Relaxed structures from a DFT study of TaCl4 adsorbed on Al-terminated Al3Ta(110) precovered with 4.3 I per nm²

They can include metastable forms and reference structures, such as a clean host or a free molecule. Learned potentials proposed many of the starting structures, and made any amorphous part.

A slab (Al66Cl4I6Ta19), relaxed in rev-vdW-DF2 with the first 48 atoms held:
95
Lattice="10.8783 0 0 -2.7196 12.8247 0 0 0 25" pbc="T T F"
Al 1.36 2.138 6
Al 4.079 2.138 6
Al 6.799 2.138 6
Al 9.518 2.138 6
Al -1.36 6.412 6
Al 1.36 6.412 6
Al 4.079 6.412 6
Al 6.799 6.412 6
Al -1.36 10.687 6
Al 1.36 10.687 6
Al 4.079 10.687 6
Al 6.799 10.687 6
Al 0 0 7.36
Ta 2.72 0 7.36
Al 5.439 0 7.36
Ta 8.159 0 7.36
Ta 0 4.275 7.36
Al 2.72 4.275 7.36
Ta 5.439 4.275 7.36
Al 8.159 4.275 7.36
Al 0 8.55 7.36
Ta 2.72 8.55 7.36
Al 5.439 8.55 7.36
Ta 8.159 8.55 7.36
Al 1.36 2.138 8.72
Al 4.079 2.138 8.72
Al 6.799 2.138 8.72
Al 9.518 2.138 8.72
Al -1.36 6.412 8.72
Al 1.36 6.412 8.72
Al 4.079 6.412 8.72
Al 6.799 6.412 8.72
Al -1.36 10.687 8.72
Al 1.36 10.687 8.72
Al 4.079 10.687 8.72
Al 6.799 10.687 8.72
Ta 0 0 10.079
Al 2.72 0 10.079
Ta 5.439 0 10.079
Al 8.159 0 10.079
Al 0 4.275 10.079
Ta 2.72 4.275 10.079
Al 5.439 4.275 10.079
Ta 8.159 4.275 10.079
Ta 0 8.55 10.079
Al 2.72 8.55 10.079
Ta 5.439 8.55 10.079
Al 8.159 8.55 10.079
Al 1.34 2.148 11.412
Al 4.09 2.139 11.425
Al 6.828 2.123 11.429
Al -1.358 6.423 11.435
Al 1.359 6.413 11.402
Al 4.084 6.402 11.402
Al 6.813 6.415 11.432
Al -1.377 10.702 11.415
Al 1.349 10.698 11.398
Al 4.074 10.68 11.391
Al 6.782 10.679 11.391
Al 9.514 2.128 11.593
Ta 2.688 0.011 12.722
Ta 5.471 4.294 12.73
Ta 2.714 8.545 12.719
Ta 0.014 4.325 12.806
Ta 5.387 12.738 12.773
Al 10.856 0.03 12.92
Ta 8.158 8.583 12.892
Al 5.395 0.036 12.959
Al 8.18 4.231 12.974
Al 2.749 4.255 12.984
Al 5.406 8.508 12.962
Al 0.027 8.576 12.985
Al 1.361 2.14 14.097
Al 6.638 2.22 14.112
Al -1.338 6.396 14.149
Al 1.398 6.414 14.093
Al 4.099 6.369 14.103
Al 1.335 10.735 14.088
Al 4.023 10.66 14.065
Al 6.754 10.722 14.069
Al -1.328 10.836 14.12
Al 3.996 2.118 14.161
Al 6.803 6.326 14.167
Al 10.099 3.534 15.256
I 8.58 1.02 15.462
Ta 8.171 8.647 15.578
Cl -0.789 7.421 16.362
Cl 6.414 10.224 16.368
Cl -1.287 10.535 16.442
I 2.775 6.14 16.51
Cl 6.543 7.067 16.46
I 2.664 10.811 16.489
I 5.014 2.149 16.613
I 1.117 2.124 16.799
I 8.702 4.301 17.275

A slab (Al66Cl4I6Ta19), relaxed in rev-vdW-DF2 with the first 48 atoms held:
95
Lattice="10.8783 0 0 -2.7196 12.8247 0 0 0 25" pbc="T T F"
Al 1.36 2.138 6
Al 4.079 2.138 6
Al 6.799 2.138 6
Al 9.518 2.138 6
Al -1.36 6.412 6
Al 1.36 6.412 6
Al 4.079 6.412 6
Al 6.799 6.412 6
Al -1.36 10.687 6
Al 1.36 10.687 6
Al 4.079 10.687 6
Al 6.799 10.687 6
Al 0 0 7.36
Ta 2.72 0 7.36
Al 5.439 0 7.36
Ta 8.159 0 7.36
Ta 0 4.275 7.36
Al 2.72 4.275 7.36
Ta 5.439 4.275 7.36
Al 8.159 4.275 7.36
Al 0 8.55 7.36
Ta 2.72 8.55 7.36
Al 5.439 8.55 7.36
Ta 8.159 8.55 7.36
Al 1.36 2.138 8.72
Al 4.079 2.138 8.72
Al 6.799 2.138 8.72
Al 9.518 2.138 8.72
Al -1.36 6.412 8.72
Al 1.36 6.412 8.72
Al 4.079 6.412 8.72
Al 6.799 6.412 8.72
Al -1.36 10.687 8.72
Al 1.36 10.687 8.72
Al 4.079 10.687 8.72
Al 6.799 10.687 8.72
Ta 0 0 10.079
Al 2.72 0 10.079
Ta 5.439 0 10.079
Al 8.159 0 10.079
Al 0 4.275 10.079
Ta 2.72 4.275 10.079
Al 5.439 4.275 10.079
Ta 8.159 4.275 10.079
Ta 0 8.55 10.079
Al 2.72 8.55 10.079
Ta 5.439 8.55 10.079
Al 8.159 8.55 10.079
Al 1.35 2.131 11.428
Al 4.074 2.132 11.431
Al 6.799 2.148 11.412
Al 9.509 2.146 11.406
Al -1.351 6.425 11.424
Al 1.352 6.419 11.445
Al 4.071 6.403 11.437
Al -1.361 10.687 11.435
Al 1.349 10.681 11.411
Al 4.088 10.671 11.393
Al 6.805 10.693 11.381
Al 6.793 6.406 11.451
Ta -0.017 4.276 12.713
Ta 5.43 4.255 12.712
Ta 8.16 8.544 12.722
Ta 2.701 0.017 12.882
Ta 8.155 0.044 12.86
Al 2.705 4.276 12.887
Ta 2.71 8.492 12.901
Al 5.451 8.453 12.931
Al 5.433 0.039 12.993
Al 10.863 0.027 12.983
Al 8.14 4.354 12.958
Al -0.011 8.502 13.045
Al 4.038 10.647 14.011
Al 6.842 10.574 13.974
Al 6.785 2.263 14.112
Al 9.506 2.264 14.098
Al -1.399 10.596 14.144
Al 1.309 10.688 14.096
Al 1.32 2.307 14.156
Al 4.078 2.285 14.157
Al 4.114 6.245 14.17
Al 9.465 6.413 14.154
Al 1.283 6.247 14.255
Al 6.789 6.399 14.262
Ta 2.652 0.091 15.577
I 3.484 8.603 15.916
I 5.573 11.946 15.955
I 2.897 5.043 16.387
Cl -1.64 11.214 16.447
Cl 1.602 11.311 16.386
Cl 0.958 1.62 16.462
Cl 4.346 1.632 16.461
I 8.164 2.822 16.474
I -0.316 7.162 16.498
I 6.71 6.604 16.863

A slab (Al66Cl4I6Ta19), relaxed in rev-vdW-DF2 with the first 48 atoms held:
95
Lattice="10.8783 0 0 -2.7196 12.8247 0 0 0 25" pbc="T T F"
Al 1.36 2.138 6
Al 4.079 2.138 6
Al 6.799 2.138 6
Al 9.518 2.138 6
Al -1.36 6.412 6
Al 1.36 6.412 6
Al 4.079 6.412 6
Al 6.799 6.412 6
Al -1.36 10.687 6
Al 1.36 10.687 6
Al 4.079 10.687 6
Al 6.799 10.687 6
Al 0 0 7.36
Ta 2.72 0 7.36
Al 5.439 0 7.36
Ta 8.159 0 7.36
Ta 0 4.275 7.36
Al 2.72 4.275 7.36
Ta 5.439 4.275 7.36
Al 8.159 4.275 7.36
Al 0 8.55 7.36
Ta 2.72 8.55 7.36
Al 5.439 8.55 7.36
Ta 8.159 8.55 7.36
Al 1.36 2.138 8.72
Al 4.079 2.138 8.72
Al 6.799 2.138 8.72
Al 9.518 2.138 8.72
Al -1.36 6.412 8.72
Al 1.36 6.412 8.72
Al 4.079 6.412 8.72
Al 6.799 6.412 8.72
Al -1.36 10.687 8.72
Al 1.36 10.687 8.72
Al 4.079 10.687 8.72
Al 6.799 10.687 8.72
Ta 0 0 10.079
Al 2.72 0 10.079
Ta 5.439 0 10.079
Al 8.159 0 10.079
Al 0 4.275 10.079
Ta 2.72 4.275 10.079
Al 5.439 4.275 10.079
Ta 8.159 4.275 10.079
Ta 0 8.55 10.079
Al 2.72 8.55 10.079
Ta 5.439 8.55 10.079
Al 8.159 8.55 10.079
Al 1.37 2.149 11.45
Al 4.081 2.138 11.412
Al 6.791 2.127 11.397
Al 9.521 2.132 11.419
Al 1.358 6.401 11.399
Al 4.074 6.399 11.406
Al 6.803 6.419 11.421
Al 9.516 6.415 11.438
Al -1.364 10.694 11.429
Al 1.363 10.702 11.408
Al 4.087 10.694 11.395
Al 6.801 10.68 11.414
Ta 2.739 0.005 12.713
Ta 5.435 4.295 12.693
Ta 2.723 8.555 12.708
Al 0.019 0.02 12.94
Ta 0.008 4.3 12.882
Al 8.147 4.293 12.929
Ta 8.164 8.562 12.896
Ta 5.44 12.786 12.882
Al 5.44 0.021 12.976
Al 2.728 4.247 13.039
Al 5.413 8.506 12.973
Al 0.033 8.598 13
Al 4.077 2.136 14.117
Al 6.771 2.248 14.079
Al 9.526 2.179 14.074
Al 6.769 6.316 14.136
Al -1.331 6.432 14.138
Al 4.106 6.388 14.102
Al 1.433 6.491 14.088
Al 4.013 10.62 14.086
Al 1.333 10.729 14.102
Al 6.771 10.679 14.094
Al -1.321 10.837 14.146
Al 1.428 2.018 14.238
Ta 8.167 8.607 15.598
I 8.799 0.387 15.978
I 9.949 4.292 15.979
Cl 6.131 9.713 16.337
Cl -0.661 7.672 16.407
I 5.486 2.291 16.484
I 2.823 6.129 16.503
Cl 6.918 6.64 16.483
Cl -1.566 10.671 16.459
I 2.595 10.882 16.503
I 1.595 1.694 16.827

A slab (Al66Cl4I6Ta19), relaxed in rev-vdW-DF2 with the first 48 atoms held:
95
Lattice="10.8783 0 0 -2.7196 12.8247 0 0 0 25" pbc="T T F"
Al 1.36 2.138 6
Al 4.079 2.138 6
Al 6.799 2.138 6
Al 9.518 2.138 6
Al -1.36 6.412 6
Al 1.36 6.412 6
Al 4.079 6.412 6
Al 6.799 6.412 6
Al -1.36 10.687 6
Al 1.36 10.687 6
Al 4.079 10.687 6
Al 6.799 10.687 6
Al 0 0 7.36
Ta 2.72 0 7.36
Al 5.439 0 7.36
Ta 8.159 0 7.36
Ta 0 4.275 7.36
Al 2.72 4.275 7.36
Ta 5.439 4.275 7.36
Al 8.159 4.275 7.36
Al 0 8.55 7.36
Ta 2.72 8.55 7.36
Al 5.439 8.55 7.36
Ta 8.159 8.55 7.36
Al 1.36 2.138 8.72
Al 4.079 2.138 8.72
Al 6.799 2.138 8.72
Al 9.518 2.138 8.72
Al -1.36 6.412 8.72
Al 1.36 6.412 8.72
Al 4.079 6.412 8.72
Al 6.799 6.412 8.72
Al -1.36 10.687 8.72
Al 1.36 10.687 8.72
Al 4.079 10.687 8.72
Al 6.799 10.687 8.72
Ta 0 0 10.079
Al 2.72 0 10.079
Ta 5.439 0 10.079
Al 8.159 0 10.079
Al 0 4.275 10.079
Ta 2.72 4.275 10.079
Al 5.439 4.275 10.079
Ta 8.159 4.275 10.079
Ta 0 8.55 10.079
Al 2.72 8.55 10.079
Ta 5.439 8.55 10.079
Al 8.159 8.55 10.079
Al 1.363 2.131 11.404
Al 4.074 2.125 11.4
Al 6.788 2.126 11.432
Al 9.521 2.135 11.441
Al -1.356 6.417 11.4
Al 1.36 6.421 11.408
Al 4.079 6.407 11.407
Al 6.803 6.4 11.412
Al -1.359 10.694 11.417
Al 1.363 10.695 11.449
Al 4.075 10.694 11.406
Al 6.794 10.699 11.386
Ta 0.005 4.313 12.716
Ta 5.43 4.288 12.691
Ta 2.723 8.533 12.718
Ta 8.147 0.031 12.852
Al 2.721 4.321 12.922
Ta 8.157 8.501 12.921
Ta -0.012 12.813 12.862
Al 5.431 0.008 13.018
Al 10.86 0.049 13.002
Al 8.163 4.252 12.955
Al 0.039 8.549 12.993
Al 5.407 8.496 13.003
Al 1.248 2.293 14.026
Al 4.175 2.27 14.027
Al 3.991 10.588 14.024
Al 6.812 10.645 13.985
Al 6.733 6.245 14.113
Al -1.266 6.334 14.064
Al 1.409 6.407 14.124
Al 4.08 6.375 14.129
Al -1.351 10.698 14.121
Al 6.796 2.23 14.184
Al 9.511 2.236 14.212
Al 1.368 10.626 14.226
Ta 8.134 8.352 15.675
I 5.423 12.06 15.843
I 2.656 0.952 15.861
Cl 7.43 5.99 16.308
Cl -1.913 10.567 16.431
I 2.835 5.958 16.521
Cl -0.652 7.541 16.464
I 6.148 2.369 16.728
Cl 6.087 8.785 16.718
I 10.014 2.456 16.78
I 1.763 10.553 16.816

A slab (Al66I6Ta18), relaxed in rev-vdW-DF2 with the first 48 atoms held:
90
Lattice="10.8783 0 0 -2.7196 12.8247 0 0 0 25" pbc="T T F"
Al 1.36 2.138 6
Al 4.079 2.138 6
Al 6.799 2.138 6
Al 9.518 2.138 6
Al -1.36 6.412 6
Al 1.36 6.412 6
Al 4.079 6.412 6
Al 6.799 6.412 6
Al -1.36 10.687 6
Al 1.36 10.687 6
Al 4.079 10.687 6
Al 6.799 10.687 6
Al 0 0 7.36
Ta 2.72 0 7.36
Al 5.439 0 7.36
Ta 8.159 0 7.36
Ta 0 4.275 7.36
Al 2.72 4.275 7.36
Ta 5.439 4.275 7.36
Al 8.159 4.275 7.36
Al 0 8.55 7.36
Ta 2.72 8.55 7.36
Al 5.439 8.55 7.36
Ta 8.159 8.55 7.36
Al 1.36 2.138 8.72
Al 4.079 2.138 8.72
Al 6.799 2.138 8.72
Al 9.518 2.138 8.72
Al -1.36 6.412 8.72
Al 1.36 6.412 8.72
Al 4.079 6.412 8.72
Al 6.799 6.412 8.72
Al -1.36 10.687 8.72
Al 1.36 10.687 8.72
Al 4.079 10.687 8.72
Al 6.799 10.687 8.72
Ta 0 0 10.079
Al 2.72 0 10.079
Ta 5.439 0 10.079
Al 8.159 0 10.079
Al 0 4.275 10.079
Ta 2.72 4.275 10.079
Al 5.439 4.275 10.079
Ta 8.159 4.275 10.079
Ta 0 8.55 10.079
Al 2.72 8.55 10.079
Ta 5.439 8.55 10.079
Al 8.159 8.55 10.079
Al 1.362 2.132 11.396
Al 4.08 2.13 11.397
Al 6.796 2.128 11.442
Al 9.522 2.129 11.445
Al -1.36 6.408 11.409
Al 1.364 6.415 11.417
Al 4.076 6.41 11.418
Al 6.801 6.404 11.411
Al -1.361 10.691 11.427
Al 1.36 10.685 11.427
Al 4.072 10.693 11.41
Al 6.803 10.698 11.405
Ta 0 4.294 12.734
Ta 5.442 4.287 12.732
Ta 2.715 8.528 12.723
Ta 8.162 8.538 12.762
Ta 8.162 0.02 12.868
Al 2.722 4.338 12.94
Ta -0.001 12.809 12.859
Al -0.006 0.031 13.014
Al 5.448 0.02 13.018
Al 8.159 4.253 13.016
Al 0.003 8.531 12.956
Al 5.435 8.52 12.992
Al 1.269 2.268 14.015
Al 4.172 2.263 14.017
Al 6.801 6.387 14.048
Al 9.514 6.397 14.047
Al 3.981 10.583 14.019
Al 6.886 10.599 14.017
Al 1.347 6.428 14.142
Al 4.102 6.409 14.144
Al -1.351 10.62 14.141
Al 1.365 10.607 14.136
Al 6.804 2.195 14.214
Al 9.518 2.202 14.221
I 2.716 0.951 15.874
I 5.45 11.83 15.97
I 2.729 6.076 16.54
I -0.02 10.034 16.538
I 6.227 2.357 16.773
I 10.078 2.371 16.783
